formula, case, method, remark, "molecular E_ads, negative for exothermic adsorption [eV]"
"methyl-terminated amorphous SiO2 with residual OH (2.8 Si-CH3 and 1.4 OH per nm²), a model of SiOCH", "H2 adsorbed on a full inhibitor layer of HCOOH (bound by HCOOH + OH* → CHO2* + H2O; 1.4 per nm²), 1.45 nm² surface unit cell", ωB97M-V//r²SCAN+rVV10, r2SCAN+rVV10 missed its lab check on layers' densities and losses; one patch of a glass that a learned potential made; the slab may have a lower form, -0.10
bare Ru(0001), "bis(ethylcyclopentadienyl)ruthenium adsorbed on a full inhibitor layer of (dimethylamino)trimethylsilane (bound by SiMe3(NMe2) → SiC5H14N* + ½ H2; 1.9 per nm²), less one molecule per cell,, 1.57 nm² cell", r²SCAN+rVV10, not checked against measurements, -0.91
a-Al2O3 (7.2 OH/nm²), "C6H6 adsorbed, 1.11 nm² surface unit cell", ωB97M-V//r²SCAN+rVV10, not checked against measurements; includes a surface proton's move; one patch of a glass that a learned potential made; the slab has a lower form, -0.72
wurtzite CoO(0001) with 5.7 bridging OH per nm² (a model of cobalt's native oxide), "H2 adsorbed on a full inhibitor layer of aniline (bound by aniline + OH* → C6H6N* + H2O; 3.6 per nm²), 1.40 nm² cell", r²SCAN+rVV10, this method missed its lab check on layers' densities and losses; includes a rearrangement of the surface; the reference surface relaxed to a lower form, -0.07
clean (100)-oriented TiN surface, "(1-ethyl-1,4-cyclohexadiene)(ethylbenzene)ruthenium adsorbed on a full inhibitor layer of acetic acid (bound by AcOH → C2H3O2* + ½ H2; 5.6 per nm²), 1.78 nm² surface unit cell", r²SCAN+rVV10, not checked against measurements; its electronic state is in doubt, -0.63
clean (110) facet of Mo, "butylphosphonic acid adsorbed, 1.12 nm² surface unit cell", r²SCAN+rVV10, -, -2.02
"amorphous WO3 with an OH density of 4.1 nm⁻², as a model of native W oxide", "tetrakis(dimethylamido)hafnium adsorbed, 1.46 nm² surface unit cell", HSE06-D3(BJ)//r²SCAN+rVV10, not checked against measurements; one patch of a glass that a learned potential made, -1.67
a-HfO2 (6.7 OH/nm²), "HfCl4 adsorbed on a full inhibitor layer of aniline (bound by aniline + OH* → C6H6N* + H2O; 4.2 per nm²), 1.19 nm² surface unit cell", rev-vdW-DF2//r²SCAN+rVV10, not checked against measurements; one patch of a glass that a learned potential made, -0.44
bare W(110), "tetrakis(dimethylamido)hafnium adsorbed on a full inhibitor layer of 1,3-dimethylimidazol-2-ylidene (bound by IMe → C5H7N2* + ½ H2; 3.4 per nm²), less one molecule per cell,, 1.48 nm² cell", rev-vdW-DF2//r²SCAN+rVV10, not checked against measurements, -0.85
"amorphous MoO3 with an OH density of 4.1 nm⁻², as a model of native Mo oxide", "MoCl5 adsorbed on a full inhibitor layer of ethanol (bound by EtOH + OH* → C2H5O* + H2O; 3.4 per nm²), less one molecule per cell,, 1.46 nm² surface unit cell", rev-vdW-DF2//r²SCAN+rVV10, not checked against measurements; one patch of a glass that a learned potential made, -1.34
"β-Si3N4(0001) with mixed OH/NH termination (6.0 and 6.0 groups per nm², respectively)", "dimethylbis(methylcyclopentadienyl)hafnium adsorbed, 1.50 nm² surface unit cell", HSE06-D3(BJ)//r²SCAN+rVV10, not checked against measurements; the slab has a lower form, -0.85
clean (111) facet of Cu, "H2O adsorbed on a full inhibitor layer of 3-hexyne (bound by hexyne → C6H9* + ½ H2; 2.7 per nm²), 1.48 nm² surface unit cell", r²SCAN+rVV10, this method missed its lab check on layers' densities and losses, -0.40
"amorphous Si2N2O with 1.7 NH2, 3.4 OH and 3.4 NH per nm²", "MoO2Cl2 adsorbed on a full inhibitor layer of (dimethylamino)trimethylsilane (bound by SiMe3(NMe2) + H* → SiC3H9* + C2H7N; 2.5 per nm²), 1.18 nm² cell", optB88-vdW//r²SCAN+rVV10, not checked against measurements; one patch of a glass that a learned potential made; the slab has a lower form, -0.55
amorphous Ta2O5 with 4.7 OH per nm², "pyridine adsorbed, 1.27 nm² cell", HSE06-D3(BJ)//r²SCAN+rVV10, not checked against measurements; one patch of a glass that a learned potential made; the slab has a lower form, -1.55
a-TiO2 (4.1 OH/nm²), "tricarbonyl(trimethylenemethane)ruthenium adsorbed on a full inhibitor layer of trimethoxy(propyl)silane (bound by Si(nPr)(OMe)3 + H* → SiC5H13O2* + CH4O; 2.0 per nm²), 1.46 nm² surface unit cell", HSE06-D3(BJ)//r²SCAN+rVV10, not checked against measurements; one patch of a glass that a learned potential made, -0.70
AlN(0001) surface terminated by NH2 on three quarters of the top Al and by NH3 on the remaining quarter, "bis(ethylcyclopentadienyl)ruthenium adsorbed, 1.00 nm² surface unit cell", r²SCAN+rVV10, not checked against measurements; crowded by its periodic images; the polar slab has an unscreened field, -0.82
Cu2O(100) with 5.6 bridging OH per nm² (a model of copper's native oxide), "RuO4 adsorbed, 1.43 nm² cell", rev-vdW-DF2//r²SCAN+rVV10, not checked against measurements; an electron probably moves on adsorption; its electronic state is in doubt, -1.49